We ran PET-MAD-S 1.6 (machine-learned potential) on Ta₄WMo in P4/mmm and found that its Voigt–Reuss–Hill shear modulus is 67.32 GPa, its Hill Young's modulus EH is 177.7 GPa, its C11 is 248.4 GPa, its C12 is 124.3 GPa, its C13 is 125.8 GPa and its C33 is 233.3 GPa.
When Ag₁₂In₃Au in Im-3m is calculated with PET-OMat-S (machine-learned potential), the Voigt–Reuss–Hill shear modulus is 18.93 GPa, the Hill Young's modulus EH is 52.75 GPa, the largest normal-mode wavenumber at the simulation cell's Brillouin-zone center is 140.8 1/cm, the mixing enthalpy with respect to Pm-3m Ag₃In and Pm-3m Ag₃Au is -7.403 meV atom⁻¹, the Poisson's ratio νH in the Hill approximation is 0.394 and the speed of sound (longitudinal, polycrystalline) is 3.254 km/s.
When TaRh4Al5 in P4/mmm is calculated with MACE-MPA-0 (machine-learned potential), the Voigt–Reuss–Hill shear modulus is 95.87 GPa, the Hill Young's modulus EH is 248.0 GPa, the C11 is 327.6 GPa, the C12 is 133.2 GPa, the C13 is 155.1 GPa and the C33 is 263.8 GPa.
When Nb is calculated with PET-OMAD-S (machine-learned potential), the Voigt–Reuss–Hill shear modulus is 22.19 GPa, the Hill Young's modulus EH is 63.40 GPa, the C11 is 196.3 GPa, the C12 is 123.0 GPa, the C44 is 15.66 GPa and the Poisson's ratio νH in the Hill approximation is 0.428. In the lab, it shows a shear modulus of 37.2 GPa (293 K), a Young's modulus of 103 GPa (wire), a C11 of 246 GPa (single crystal, 298 K, adiabatic), a C12 of 134.7 GPa (bcc, single crystal), a C44 of 29.4 GPa (single crystal, ultrasonic) and a Poisson's ratio of 0.397 (293 K, isotropic aggregate).
When V₇Co in I4/mmm is calculated with MACE-MPA-0 (machine-learned potential), the Voigt–Reuss–Hill shear modulus is 54.28 GPa, the Hill Young's modulus EH is 149.6 GPa, the C11 is 273.1 GPa, the C12 is 185.1 GPa, the C13 is 157.6 GPa and the C33 is 298.3 GPa.
We ran PET-MAD-S 1.6 (machine-learned potential) on YCuSi₃ in P2/m and found that its Voigt–Reuss–Hill shear modulus is 67.40 GPa, its Hill Young's modulus EH is 165.2 GPa, its Poisson's ratio νH in the Hill approximation is 0.226, its speed of sound (longitudinal, polycrystalline) is 6.413 km/s, its polycrystalline shear wave velocity is 3.818 km/s and its θD from elastic constants is 489.4 K.
We ran PET-OMat-S (machine-learned potential) on Zr10Ga2CdIn3 in Fmm2 and found that its Voigt–Reuss–Hill shear modulus is 36.76 GPa, its Hill Young's modulus EH is 98.05 GPa, its largest normal-mode wavenumber at the simulation cell's Brillouin-zone center is 214.7 1/cm, its mixing enthalpy with respect to I4/mcm Zr₅GaCd₂ and I4/mcm Zr₅GaIn₂ is -0.545 meV atom⁻¹, its Poisson's ratio νH in the Hill approximation is 0.334 and its speed of sound (longitudinal, polycrystalline) is 4.529 km/s.
We ran PET-MAD-S 1.6 (machine-learned potential) on Zr₃Pt₃Zn₂Ga in Amm2 and found that its Voigt–Reuss–Hill shear modulus is 56.09 GPa, its Hill Young's modulus EH is 150.0 GPa, its largest normal-mode wavenumber at the simulation cell's Brillouin-zone center is 228.4 1/cm, its Poisson's ratio νH in the Hill approximation is 0.337, its speed of sound (longitudinal, polycrystalline) is 4.510 km/s and its polycrystalline shear wave velocity is 2.235 km/s.
We ran DFT-HSE06 on La2YLuO4Te2 in Amm2 and found that its Voigt–Reuss–Hill shear modulus is 29.09 GPa, its Hill Young's modulus EH is 77.70 GPa, its mixing enthalpy with respect to I4mm LaYO₂Te and I4mm LaLuO₂Te is -0.103 meV atom⁻¹, its Poisson's ratio νH in the Hill approximation is 0.336, its speed of sound (longitudinal, polycrystalline) is 4.100 km/s and its polycrystalline shear wave velocity is 2.040 km/s.
When Rh3Cu3Ni2 in Amm2 is calculated with SevenNet-l3i5 (machine-learned potential), the Voigt–Reuss–Hill shear modulus is 55.84 GPa, the Hill Young's modulus EH is 152.3 GPa, the largest normal-mode wavenumber at the simulation cell's Brillouin-zone center is 250.7 1/cm, the mixing enthalpy with respect to Cmmm Rh₃Ni₅ and Cmmm Rh₃Cu₅ is -7.900 meV atom⁻¹, the Poisson's ratio νH in the Hill approximation is 0.364 and the speed of sound (longitudinal, polycrystalline) is 5.072 km/s.
When Ti₆CoCu in I4/mmm is calculated with PET-OMat-S (machine-learned potential), the Voigt–Reuss–Hill shear modulus is 46.91 GPa, the Hill Young's modulus EH is 124.3 GPa, the C11 is 168.9 GPa, the C12 is 88.79 GPa, the C13 is 102.2 GPa and the C33 is 144.6 GPa.
We ran PET-OMat-S (machine-learned potential) on RuRhCoNi₂ in Cm and found that its Voigt–Reuss–Hill shear modulus is 103.5 GPa, its Hill Young's modulus EH is 264.5 GPa, its largest normal-mode wavenumber at the simulation cell's Brillouin-zone center is 250.2 1/cm, its mixing enthalpy with respect to Cm RuRhCo₃ and Cm RuRhNi₃ is 7.855 meV atom⁻¹, its Poisson's ratio νH in the Hill approximation is 0.278 and its speed of sound (longitudinal, polycrystalline) is 5.669 km/s.
We ran DFT-PBEsol on K₂CrOF₅ in Cmcm and found that its Voigt–Reuss–Hill shear modulus is 8.34 GPa, its Hill Young's modulus EH is 21.77 GPa, its largest on-site spin moment is 0.836 Bohr magnetons and its Poisson's ratio νH in the Hill approximation is 0.306.
When SrAuZn in Pnma is calculated with PET-OMat-S (machine-learned potential), the Voigt–Reuss–Hill shear modulus is 16.66 GPa, the Hill Young's modulus EH is 44.54 GPa, the largest normal-mode wavenumber at the simulation cell's Brillouin-zone center is 143.6 1/cm, the Poisson's ratio νH in the Hill approximation is 0.336, the speed of sound (longitudinal, polycrystalline) is 2.916 km/s and the polycrystalline shear wave velocity is 1.448 km/s.
When SrIrZnSn in R3m is calculated with MACE-MPA-0 (machine-learned potential), the Voigt–Reuss–Hill shear modulus is 23.38 GPa, the Hill Young's modulus EH is 61.68 GPa, the C11 is 97.79 GPa, the C12 is 48.01 GPa, the C13 is 35.03 GPa and the C33 is 83.70 GPa.
When Ti₅Co₄Al in P4/mmm is calculated with EAM (force field) (remark: doubtful: it relaxed to a cell whose proportions differ from the given one's by over 8%), the Voigt–Reuss–Hill shear modulus is 38.86 GPa, the Hill Young's modulus EH is 105.1 GPa, the C11 is 165.0 GPa, the C12 is 75.41 GPa, the C13 is 113.3 GPa and the C33 is 136.6 GPa.
We ran MACE-MPA-0 (machine-learned potential) on Co₆AlAgCu₆ in Pm and found that its Voigt–Reuss–Hill shear modulus is 56.50 GPa, its Hill Young's modulus EH is 150.0 GPa, its largest normal-mode wavenumber at the simulation cell's Brillouin-zone center is 381.0 1/cm, its mixing enthalpy with respect to R3m Co₃AgCu₃ and R3m Co₃AlCu₃ is -26.46 meV atom⁻¹, its Poisson's ratio νH in the Hill approximation is 0.327 and its speed of sound (longitudinal, polycrystalline) is 5.089 km/s.
When Ca₆AuSb₂ in P-62m is calculated with DFT-PBEsol, the Voigt–Reuss–Hill shear modulus is 24.90 GPa, the Hill Young's modulus EH is 61.80 GPa, the C11 is 70.92 GPa, the C12 is 24.83 GPa, the C13 is 25.55 GPa and the C33 is 64.44 GPa.
We ran PET-OMat-S (machine-learned potential) on VRuGa in I4mm and found that its Voigt–Reuss–Hill shear modulus is 80.82 GPa, its Hill Young's modulus EH is 212.0 GPa, its C11 is 270.4 GPa, its C12 is 173.6 GPa, its C13 is 144.5 GPa and its C33 is 232.2 GPa.
When Sc₄Co₂Cu in R-3m is calculated with MACE-MPA-0 (machine-learned potential), the Voigt–Reuss–Hill shear modulus is 26.26 GPa, the Hill Young's modulus EH is 71.19 GPa, the C11 is 119.1 GPa, the C12 is 69.06 GPa, the C13 is 68.57 GPa and the C33 is 94.22 GPa.
When NbW₄Mo in Amm2 is calculated with PET-MAD-S 1.6 (machine-learned potential), the Voigt–Reuss–Hill shear modulus is 107.7 GPa, the Hill Young's modulus EH is 275.0 GPa, the Poisson's ratio νH in the Hill approximation is 0.277, the speed of sound (longitudinal, polycrystalline) is 4.705 km/s, the polycrystalline shear wave velocity is 2.614 km/s and the θD from elastic constants is 342.3 K.
We ran PET-OMAD-S (machine-learned potential) on Sr₈Cd₂In₂SnSi₃ in Fmm2 and found that its Voigt–Reuss–Hill shear modulus is 19.35 GPa, its Hill Young's modulus EH is 48.40 GPa, its largest normal-mode wavenumber at the simulation cell's Brillouin-zone center is 235.3 1/cm, its mixing enthalpy with respect to Pmm2 Sr₄CdInSi₂ and Pmm2 Sr₄CdInSn₂ is 5.066 meV atom⁻¹, its Poisson's ratio νH in the Hill approximation is 0.251 and its speed of sound (longitudinal, polycrystalline) is 3.605 km/s.
When Zn₅CdS₅Se in P2 is calculated with Stillinger-Weber (force field), the Voigt–Reuss–Hill shear modulus is 33.80 GPa, the Hill Young's modulus EH is 88.96 GPa, the largest normal-mode wavenumber at the simulation cell's Brillouin-zone center is 458.9 1/cm, the mixing enthalpy with respect to C222 Zn₆S₅Se and C222 Cd₆S₅Se is 9.668 meV atom⁻¹, the Poisson's ratio νH in the Hill approximation is 0.316 and the speed of sound (longitudinal, polycrystalline) is 5.335 km/s.
We ran DFT-r2SCAN on In₃AlGa₂As₃Sb₃ in P31m and found that its Voigt–Reuss–Hill shear modulus is 30.52 GPa, its Hill Young's modulus EH is 77.45 GPa, its mixing enthalpy with respect to P3m1 InGaAsSb and P3m1 InAlAsSb is 0.736 meV atom⁻¹, its Poisson's ratio νH in the Hill approximation is 0.269, its HV (empirical estimate) is 4.609 GPa and its speed of sound (longitudinal, polycrystalline) is 4.269 km/s.